Crystal	Space group	Functional	Remark	Result
trigonal Bi3AuSe2	P-3m1, no. 164	r2SCAN+rVV10	-	computed Eg 0.00 eV
orthorhombic Pr2TeO6	P212121, no. 19	HSE06 with spin-orbit coupling where it matters, over all directions	without spin-orbit coupling	average electron effective mass 0.59 m₀
orthorhombic BaPbTi2O6	Amm2, no. 38	the study of doping limits (r2SCAN, against HSE06's band edges)	-	E_CBM − E_pin for n-type doping 0.53 eV; lowest Fermi level attainable by p-type doping, referenced to the VBM 0.53 eV
tetragonal HgBeSe2	I-42d, no. 122	the study of doping limits (r2SCAN+rVV10, against HSE06's band edges)	-	E_CBM − E_pin for n-type doping 0.34 eV; lowest Fermi level attainable by p-type doping, referenced to the VBM -0.36 eV